Simulation summary

[r²SCAN] monoclinic HgTlInSnBr4 [Cm, #8]: avg. NN distance at the In site (5 neighbors) = 3.229 Å